Computed values

r2SCAN+rVV10 predicts that RbNbO₃ perovskite (stress-free, space group Amm2, pseudocubic axes a ≤ b ≤ c) (remark: not checked against measurements; the perovskite cell is probably only metastable; one mode may be slightly unstable) has an average M–X–M angle between connected octahedra of 170.2 ° and a max. cell-angle deviation from 90° of 0.3 °.
HSE06 on r2SCAN+rVV10 geometries gives gallium-doped ZrO₂, antipolar orthorhombic phase (Pbca), 6.25% of cation sites doped, 1.56% of oxygen sites vacant as compensation (clamped to the polar phase's (111) plane at 0% biaxial strain, in its own lowest orientation, one quasi-random Zr30Ga2O63 cell) (remark: not checked against measurements) an energy difference from the polar Pca2_1 film, E − E_film(Pca2_1) of 11.0 meV per formula unit.
PBEsol on r2SCAN geometries gives the recoil ejection of OH from the surface of rearranged form of bare monoclinic HfO2(001), then modified (added HCl: 0.9 per nm²) (kick along the outward normal to the group OH as a whole, which has 2 O-Hf bonds to the surface and whose O lies 0.94 Å below the highest atom, 1.06 nm² cell at 0 K) (remark: not checked against measurements) an E_removal (neutral OH to infinite separation, unrelaxed) of 6.58 eV.
r2SCAN + harmonic transition-state theory gives a Si dangling bond (backed by three Si) near the interface of SiO2 on Si0.75Ge0.25(001) strained to Si (0.8 Å into the Si0.75Ge0.25 from interface 2, total charge +1, reaction: Si-H → H in one of that atom's back bonds) (remark: one path at one site in one model; the products have a lower arrangement; only H's modes are counted; no tunnelling; the same calculation in HSE06 missed its lab check) a deuterium kinetic isotope effect (kH/kD) for the backward reaction at 125 °C of 1.4 and a deuterium kinetic isotope effect (kH/kD) for the backward reaction at 400 °C of 1.4.
rev-vdW-DF2 gives the band of the O-H stretch of hydrogen-bonded OH bonded to Ga and In (the higher in wavenumber of 2 such; one mode per cell) at the reacting site after the step O-H* + MoO2Cl2 → O-MoO2Cl* + HCl on OH-terminated amorphous InGaZnO₄ (6.9 OH nm⁻²) (1.2 nm² cell) (remark: not checked against measurements; one small patch, and a learned potential made the glass; the product may have lower forms) an out-of-plane IR intensity per cell of 82 km/mol.
PBEsol on rescaled r2SCAN geometries gives a single O atom inserted into amorphous Ru₇₀Ta₃₀ (in one cell, at the highest saddle of the easiest endless path, with nearby atoms Ta 1.96, Ta 1.97, Ru 2.12 Å away, without zero-point energy) (remark: not checked against measurements; the glass itself settled at a site, which makes this unsure; a most stable site has a host atom moved to another place, and a lower one may have been missed; for H in metallic glasses such barriers are mostly above the measured ones; a learned potential made the glass) a diffusion energy barrier of 1.76 eV.
r2SCAN-D4/SMD//B3LYP-D4 gives the wet-chemical oxidation of the Ge-Si bond in SiGe (GeH(SiH₃)₂-SiH₃ cluster) by F⁻-containing aqueous H₂O₂ (3 further explicit waters, etchant at 1 mol/L, its parts already together, multistep oxidation) (remark: this method missed its lab check; the change with temperature is unreliable; ωB97M-V's barriers for Ge and SiGe are far above those from measured etch rates) a decadic logarithm of the Eyring–Polanyi rate per bond in s⁻¹ at 80 °C with the pre-formed etchant complex at 1 mol dm⁻³ of 2.5.
RPBE on r2SCAN geometries predicts that Pd on Al's site in PtAl2 (Fm-3m) (remark: not checked against measurements) has a heat of solution of palladium (references: bulk Pd and bulk Al) of 0.88 eV.
r2SCAN+rVV10 gives the etch step *Ta + *OH + HBr(g) → *Ta-Br + H2O(g) (HBr turning OH into H2O) on a-Ta₂O₅ surface with OH coverage of 4.7 nm⁻² (at a site with one Ta that starts bonded to O at 1.86, O at 1.90, O at 1.93, O at 1.97, O at 2.16 and O at 2.17 Å, 1.27 nm² cell) (remark: one patch of a glass that a learned potential made; the surface is metastable, as it has a lower form) a change in outward dipole moment per cell after the reaction step and removal of any gaseous product, relative to the surface before the step of -0.41 e Å.
rev-vdW-DF2//r2SCAN+rVV10 gives CF adsorbed on Si(100)-(2×1) with one OH and one H per dimer, all OH on the same side of the row (coverage 0.85 per nm², reacted: its C on 2 Si, inserted into a surface bond, and in the surface 1 Si-Si bond opened) (remark: not checked against measurements; the surface is metastable, as it has a lower form; other products may be lower) a reactive chemisorption energy, gas-phase reference (negative = exothermic) of -3.49 eV.
r2SCAN ΔSCF gives an In atom (neighbours O at 2.17, 2.17, 2.17, 2.18, 2.20 and 2.23 Å; nearest metal In at 3.06 Å; 3.67 Å from the defect) at an O vacancy (charge +2; the missing O was bonded to 3 In; nearest metals In at 2.3 Å, In at 2.5 Å, In at 3.0 Å, In at 3.6 Å and In at 3.7 Å) in amorphous indium-zinc oxide (5:1 In:Zn) (remark: not checked against measurements; a learned potential made the glass; includes a lasting rearrangement of the glass; without the cell's charged background, about 0.2 eV higher per unit of positive charge) an In 3d core-level binding energy shift relative to the In average in the defect-free film of -0.13 eV.
CCSD(T)//ωB97X-D3(BJ) predicts that the GeH₃ + CHF₃ abstraction channel of the gas-phase GeH₄ + CF₃ reaction (remark: the same calculation in ωB97M-V missed its lab check on activation energies; its basis overbinds saddles with such heavy atoms, so the barrier is probably too low) has a ΔH‡(298 K) relative to separated reactants on the doublet surface of 15.3 kJ/mol.
PBEsol predicts that Ti diffusion along the fcc-Ir (001) Σ5 twist grain boundary (remark: the same calculation in r2SCAN missed its lab check) has a migration barrier of the Ti_Ir–V_Ir complex in the [310] direction of 1.39 eV, a migration barrier of the Ti_Ir–V_Ir complex in the [1̄30] direction of 1.40 eV, a Ti interstitial(cy) migration barrier along [310] of 1.39 eV and a Ti interstitial(cy) migration barrier along [1̄30] of 1.39 eV.
CCSD(T)//ωB97X-D3(BJ) predicts that the gas-phase dissociative ionization e⁻ + SiPhCl3 → SiPhCl2 + Cl⁺ + 2 e⁻ (remark: not checked against measurements) has a thermochemical threshold at 0 K of 17.64 eV.
HSE06-D3(BJ) on r2SCAN+rVV10 geometries gives parallel-stacked bilayer GaSe (AbbA AbbA) (at -2% biaxial strain, sites lettered from the bottom, anions in capitals) (remark: not checked against measurements; sensitive to the layer spacing, which this method didn't relax) a stacking energy relative to AbbA BccB of 98.39 meV per unit cell.
rev-vdW-DF2 predicts that the band of the antisymmetric C-H stretch of CH3 bonded to C (12 modes per cell) at the reacting site after the step N-H* + Mo(NtBu)2(NMe2)2 → N-Mo(NtBu)2(NMe2)* + HNMe2 on (0001) face of beta-Si₃N₄ carrying 6.0 NH₂ sites and 6.0 NH sites per nm² (1.5 nm² cell) (remark: such values missed their lab check in r2SCAN+rVV10; the product may have lower forms) has a harmonic freq. (intensity-weighted avg.) of 3014 cm⁻¹.
r2SCAN predicts that a H interstitial neighboring Ti incorporated on the Ga sublattice in monoclinic Ga₂O₃ (charge +1, at a 6-fold site of Ga, C1 symmetry, local vibrational mode: the 2nd highest of 2, a bend or wag of H across its bond to O) has a harmonic wavenumber ν̃ of 1124 cm⁻¹ and a harmonic wavenumber after ¹⁶O → ¹⁸O isotopic substitution of one oxygen atom 0.98 Å from the defect's hydrogen of 1122 cm⁻¹.
r2SCAN predicts that a free-standing 1.06 nm diameter [2-1-10] nanowire of Cu2Al3 (P-3m1) (25 atoms per repeat, as Al15Cu10, in a competing nonmagnetic state) (remark: not checked against measurements; not relaxed again in its lowest spin state; another spin state competes; the magnetic state may be spurious) has a specific ballistic conductance Gb/A along the wire axis at room temperature of 0.644 ×10¹⁵ S/m².
r2SCAN+rVV10//rev-vdW-DF2 predicts that Rh(cyclo[CCH₂CH₂CHCHCH₂CH₂CH])* → Rh* + cyclo[CCH₂CH₂CHCHCH₂CH₂CH]* on the Rh(211) surface bearing 15.0 O per nm² (1.07 nm² cell) (remark: this method puts whole depositions too far uphill; the surface itself rearranges; the layer rearranges into a higher form than its reference, and a lower one may exist; the search may have missed a lower arrangement of the layer; the slab's lower magnetic state isn't used) has a ΔE_rxn (species adsorbed separately) of 0.59 eV.
r2SCAN+rVV10 predicts that the reaction Ge* + SiCl4(g) → [1 Si in Ge's place]* + GeCl4(g) at a top Ge atom (originally bonded to 5 O) on clean rutile GeO₂(110) surface (1.43 nm² cell) (remark: not checked against measurements; sensitive to the slab's thickness) has a conversion reaction energy of -1.09 eV.
RPBE//rev-vdW-DF2 gives the reaction Co(acac)* + H* → Co* + Hacac* on Co/Si-terminated CoSi2(110) (Hacac: acetylacetone (enol), acac: acetylacetonate) (remark: this method puts whole depositions too far uphill) a ΔE_rxn (species adsorbed separately) of -0.23 eV.
PBEsol gives randomly placed interstitial C atoms in tetragonal Al₃Zr (I4/mmm) (D023 structure, 5.8 per 100 lattice sites) a root mean square deviation (RMSD) of atomic positions from the lattice sites of 0.06 Å, a largest principal strain against the equal-volume perfect lattice in any cell, good to 2 points of 1.1 %, a mean number of aluminum neighbours around an interstitial of 4 and a mean number of zirconium neighbours around an interstitial of 2.
LAK on r2SCAN geometries predicts that an In atom (bonded to 5 O; 2.90 Å from the defect) at interstitial H (charge +1; as a hydroxyl; nearest metals In at 2.4 Å, In at 2.4 Å, In at 2.8 Å, In at 2.9 Å and In at 2.9 Å) in amorphous In-Ga oxide (In:Ga = 3:1) (remark: such values missed their lab check, which had only other elements; a learned potential made the glass) has a ¹¹⁵In nuclear quadrupole coupling constant (C_Q) of -97 MHz.
transition-state theory on r2SCAN+rVV10 predicts that a single Fe adatom at a close-packed step on vicinal Cu(100) (remark: this method missed its lab check on barriers; the prefactor is assumed, and may be tenfold off) has a single-path rate of adatom descent at the step via atomic exchange at 25 °C of 6000 s⁻¹, a single-path rate of adatom descent at the step via atomic exchange at 100 °C of 350000 s⁻¹, a single-path rate of adatom descent at the step via atomic exchange at 250 °C of 3.7e+07 s⁻¹ and a single-path rate of adatom descent at the step via atomic exchange at 400 °C of 4.9e+08 s⁻¹.